- adsorbed CH3CHCHC on Al/Ru-terminated RuAl(110): optB88-vdW//rev-vdW-DF2 (remark: the same calculation in rev-vdW-DF2 missed its lab check) formation energy ΔEf with respect to gaseous CH4 and H2 3.18 eV
- SiHCl2 on PtSi(011) (axes b < a < c), Si termination, precovered with 17.7 Pt per nm², supercell area of 1.58 nm²: RPBE//rev-vdW-DF2 (remark: the same calculation in rev-vdW-DF2 missed its lab check on clean surfaces; an adsorbed state may be short-lived) formation energy taking HCl(g), SiH4(g) and H2(g) as reference states -2.06 eV, change in adsorption energy relative to the clean surface (positive = weaker binding) -0.14 eV
- Zr(N(CH3)2)2 adsorbed on Al-terminated D023-ZrAl3(110): optB88-vdW//rev-vdW-DF2 (remark: the same calculation in rev-vdW-DF2 missed its lab check) E_form using solid Zr and CH4, NH3 and H2 gases as references 0.96 eV
- interstitial O in amorphous In-Ga-Zn oxide (In:Ga:Zn = 2:1:2), mean over sites, Fermi level at the conduction band minimum, against ½O2: HSE06 (relaxed in HSE06) (remark: a learned potential made the glass; not checked against measurements, and a related check on crystals missed) formation energy in charge state -1 0.52 eV, formation energy in charge state -2 -0.74 eV
- interstitial Cl in non-crystalline In2O3, mean over sites, Fermi level at the conduction band minimum, against ½Cl2: r²SCAN (remark: a learned potential made the glass; not checked against measurements) formation energy in charge state -1 -0.47 eV
- SiH2CH3 adsorbed on (112)-oriented, Si-terminated tetragonal WSi2 after prior adsorption of 18.5 W atoms/nm², supercell area of 1.24 nm²: optB88-vdW//rev-vdW-DF2 (remark: the same calculation in rev-vdW-DF2 missed its lab check on clean surfaces; an adsorbed state may be short-lived; the layer is metastable) formation energy taking CH4(g), SiH4(g) and H2(g) as reference states -2.62 eV
- Mo(CH2CHCH2)3 on O-precovered Mo(110) (9.1 O/nm²), supercell area of 1.75 nm²: r2SCAN+rVV10//rev-vdW-DF2 (remark: the same calculation in rev-vdW-DF2 missed its lab check on clean surfaces) formation energy referenced to solid Mo and gas-phase CH4 and H2 7.81 eV, change in adsorption energy relative to the clean surface (positive = weaker binding) 1.75 eV
- SiH2/Mo3Si(110) (Si-terminated, Si precoverage 14.8 nm⁻²), supercell area of 1.35 nm²: optB88-vdW//rev-vdW-DF2 (remark: the same calculation in rev-vdW-DF2 missed its lab check on clean surfaces; the surface itself rearranges; an adsorbed state may be short-lived; the layer has a lower arrangement that the search missed) formation energy ΔEf with respect to gaseous SiH4 and H2 -0.91 eV, change in adsorption energy relative to the clean surface (positive = weaker binding) -0.05 eV
- interstitial H close to the interface of HfO2 on the Ga-terminated (001) surface of GaAs, 0.1 Å into the amorphous HfO2 from interface 2, the lower cation-terminated (001) face of GaAs against HfO2, bonded to 1 O at charge +1, bonded to 1 Ga + 1 Hf at charge -1, Fermi level at the VBM of GaAs, against H2 molecules: HSE06 (remark: one site in one model; not checked against measurements) defect formation energy in charge state +1 -0.26 eV, defect formation energy in charge state -1 1.82 eV
- AlH(CH3) adsorbed on an aluminum-terminated Al3Ti(110) slab precovered with 10.0 chlorine atoms per nm², supercell area of 1.4 nm²: optB88-vdW//rev-vdW-DF2 (remark: the same calculation in rev-vdW-DF2 missed its lab check on clean surfaces; the surface itself rearranges; the layer rearranges into a lower form than its reference; an adsorbed state may be short-lived; may include a further rebuilding of the surface) reaction energy for formation from Al(s) and CH4(g) -0.06 eV
- H interstitial defect near the HfO2–GaN(0001) interface, 1.1 Å into the amorphous HfO2 from interface 1, the Ga face, (0001), of GaN against HfO2, bonded to 1 O at charge +1, bonded to 1 Ga + 1 Hf at charge -1, Fermi level at the VBM of GaN, against H2 molecules: r²SCAN (remark: one site in one model; its depth differs with its charge; not checked against measurements) defect formation energy in charge state -1 3.35 eV
- SiHCl2 on Ni/Si-terminated NiSi(111) in the presence of preadsorbed PF3 (2.6 × 10¹⁴ cm⁻²), supercell area of 1.16 nm²: r2SCAN+rVV10//rev-vdW-DF2 (remark: the same calculation in rev-vdW-DF2 missed its lab check on clean surfaces) formation energy taking HCl(g), SiH4(g) and H2(g) as reference states -2.73 eV, change in adsorption energy relative to the clean surface (positive = weaker binding) 0.08 eV
- interstitial H near the Ge(001)/GeO2 interface, 0.1 Å into the Ge from interface 2, bonded to 1 O at charge +1, bonded to 1 O at charge -1, Fermi level at the VBM of Ge, against H2 molecules: HISS (remark: one site in one model; not checked against measurements) defect formation energy in charge state +1 -0.22 eV
- one N atom replacing one O atom in amorphous In-Ga oxide (In:Ga atomic ratio 1:5), O site, d(O–Ga) = 1.86, 1.89 Å and d(O–In) = 2.08 Å in the pristine structure, EF = E_CBM, chemical potentials from ½N2 and ½O2: DD-PBE0 (remark: a learned potential made the glass; not checked against measurements, and a related check on crystals missed; a single hole may be bound too weakly; one site in one model) formation energy in charge state 0 4.59 eV
- O vacancy near the interface of a-HfO2 on ML WS2, site with bonds to 4 Hf in the amorphous HfO2 layer, 4.3 Å from interface 2, EF at the top of the monolayer WS2 valence band, with respect to O2 molecules: HSE06+D3(BJ) (remark: one site in one model; not checked against measurements) defect formation energy in charge state +1 3.21 eV, defect formation energy in charge state 0 5.78 eV
- interstitial Si near the interface of HfO2/SiO2 on Si(001), 0.4 Å into the amorphous SiO2 from interface 2, the first interface of SiO2 with HfO2, bonded to 3 O + 1 Si at charge +2, bonded to 3 O + 1 Si at charge 0, Fermi level at the VBM of Si, against Si: HSE06 (remark: one site in one model; not converged with the cell's size; not checked against measurements) defect formation energy in charge state 0 2.69 eV
- oxygen interstitial defect in amorphous In-Ga-Zn oxide of metal composition In:Ga:Zn = 3:2:1, at a site where it rests at charge 0 as a peroxide ion, with O bonded to In at 2.28 Å, In at 2.43 Å, In at 2.49 Å, and O bonded to In at 2.14 Å, In at 2.20 Å, In at 2.43 Å, Fermi level at the conduction band minimum, against ½O2: DD-PBE0 (remark: a learned potential made the glass; not checked against measurements, and a related check on crystals missed; a single hole may be bound too weakly; one site in one model; a lower form of another sort isn't counted) formation energy in charge state -1 -0.21 eV
- interstitial H near the interface of Hf0.5Zr0.5O2/SiO2 on Si(001), 0.7 Å into the amorphous SiO2 from interface 2, the first interface of SiO2 with Hf0.5Zr0.5O2, bonded to 1 O at charge +1, bonded to 1 Si at charge -1, Fermi level at the VBM of Si, against H2 molecules: r²SCAN (remark: one site in one model; includes a wider rearrangement of the stack; its depth differs with its charge; not checked against measurements) defect formation energy in charge state -1 0.02 eV
- interstitial O near the a-HfO2/a-Al2O3 interface, 0.3 Å into the amorphous Al2O3 from interface 2, bonded to 2 Al + 1 Hf at charge 0, bonded to 2 Al + 1 Hf at charge -2, Fermi level at the VBM of amorphous HfO2, against O2 molecules: r²SCAN (remark: one site in one model; includes a wider rearrangement of the stack; the defect moves or rebonds away from this site; not converged with the cell's size; not checked against measurements) defect formation energy in charge state -2 2.52 eV
- CH3CHOH on O-precovered Ru(0001) (9.8 O/nm²), supercell area of 1.02 nm²: optB88-vdW//rev-vdW-DF2 (remark: the same calculation in rev-vdW-DF2 missed its lab check on clean surfaces) formation energy taking CH4(g), H2O(g) and H2(g) as reference states 1.43 eV, change in adsorption energy relative to the clean surface (positive = weaker binding) 0.18 eV
- Co/Si-terminated CoSi(100) precovered with 1.9 (EtCp) per nm², with SiH2I adsorbed, supercell area of 1.56 nm²: RPBE//rev-vdW-DF2 (remark: the same calculation in rev-vdW-DF2 missed its lab check on clean surfaces) formation energy taking SiH4(g), HI(g) and H2(g) as reference states -1.68 eV
- H atom adsorbed on Ir(211) precovered with 1.6 methylcyclopentadienyl (MeCp) groups per nm², supercell area of 1.82 nm²: RPBE//rev-vdW-DF2 (remark: the same calculation in rev-vdW-DF2 missed its lab check on clean surfaces) formation energy with H2(g) as the reference state -0.63 eV
- near-interfacial Si-site C in the Al2O3/4H-SiC(0001) system, 1.0 Å into the 4H-SiC from interface 1, the Si face, (0001), of 4H-SiC against Al2O3, at a site bonded to 3 C + 1 O, Fermi level at the VBM of 4H-SiC, against graphite and Si: r²SCAN (remark: one site in one model; includes a wider rearrangement of the stack; not converged with the cell's size; an unsure charge correction; not checked against measurements) defect formation energy in charge state -2 8.48 eV
- SiH2CH3 adsorbed on a silicon-terminated NbSi2(10-12) slab precovered with 6.5 bromine atoms per nm², supercell area of 1.53 nm²: r2SCAN+rVV10//rev-vdW-DF2 (remark: the same calculation in rev-vdW-DF2 missed its lab check on clean surfaces; the surface itself rearranges) formation energy taking CH4(g), SiH4(g) and H2(g) as reference states -0.02 eV, change in adsorption energy relative to the clean surface (positive = weaker binding) 0.87 eV
- Ni(iPr-dad) adsorbed on Al-terminated NiAl(100), iPr-dad: 1,4-diisopropyl-1,4-diazabutadiene: r2SCAN+rVV10//rev-vdW-DF2 (remark: the same calculation in rev-vdW-DF2 missed its lab check) E_form using solid Ni and CH4, NH3 and H2 gases as references 5.21 eV
- SiHCl2 adsorbed on Si-terminated IrSi(011) (axes b < a < c) precovered with 4.4 PF3 per nm², supercell area of 1.57 nm²: RPBE//rev-vdW-DF2 (remark: the same calculation in rev-vdW-DF2 missed its lab check on clean surfaces) formation energy taking HCl(g), SiH4(g) and H2(g) as reference states -0.11 eV
- iPr-amd adsorbed on Al/Cu-terminated θ-CuAl2(101), iPr-amd: N,N'-diisopropylacetamidinate: optB88-vdW//rev-vdW-DF2 (remark: the same calculation in rev-vdW-DF2 missed its lab check) formation energy taking CH4(g), NH3(g) and H2(g) as reference states 4.89 eV
- Ga vacancy point defect near the junction of GaN(0001) and Al0.5Ga0.5N lattice-coherent with it in the plane, 1.6 Å into the Al0.5Ga0.5N from interface 1, the Ga face, (0001), of GaN against Al0.5Ga0.5N, at a site bonded to 4 N, Fermi level at the VBM of GaN, against α-Ga: HSE06 (remark: one site in one model; a hybrid's energy for a metal is a doubtful reference; not checked against measurements) defect formation energy in charge state 0 7.77 eV, defect formation energy in charge state -1 9.13 eV, defect formation energy in charge state -2 10.87 eV, defect formation energy in charge state -3 13.03 eV
- SiH3SiH2SiH2 on silicon-terminated tetragonal MoSi2(112) with a pre-existing (CH3)3CN coverage of 2.4 per nm², supercell area of 1.65 nm²: RPBE//rev-vdW-DF2 (remark: the same calculation in rev-vdW-DF2 missed its lab check on clean surfaces) formation energy ΔEf with respect to gaseous SiH4 and H2 0.70 eV
- SiH2Cl* on Cl-precovered Ni-terminated δ-Ni2Si(100) (cell axes ordered b < a < c, 5.7 Cl per nm²), supercell area of 1.05 nm²: optB88-vdW//rev-vdW-DF2 (remark: the same calculation in rev-vdW-DF2 missed its lab check on clean surfaces) formation energy taking SiH4(g), HCl(g) and H2(g) as reference states -2.12 eV, change in adsorption energy relative to the clean surface (positive = weaker binding) 0.39 eV
- silicon vacancy (V_Si) near the interface of SiO2 with (110)-oriented Si0.75Ge0.25 coherently strained to silicon, 0.8 Å into Si0.75Ge0.25 from interface 2, site bonded to 1 O + 3 Si, EF at the Si0.75Ge0.25 VBM, against Si: HSE06 (remark: one site in one model; not converged with the cell's size; not checked against measurements) defect formation energy in charge state -2 4.69 eV
- oxygen interstitial defect in a-Ga-Zn-O, Ga/Zn = 1/1, at a site where it rests at charge 0 as a peroxide ion, with O bonded to Zn at 1.96 Å, Zn at 2.07 Å, and O bonded to Zn at 2.03 Å, Zn at 2.16 Å, Zn at 2.19 Å, Zn at 2.42 Å, Fermi level at the conduction band minimum, against ½O2: DD-PBE0 (remark: a learned potential made the glass; not checked against measurements, and a related check on crystals missed; one site in one model; may include the glass's own relaxation) formation energy in charge state 0 0.83 eV, formation energy in charge state -2 -3.33 eV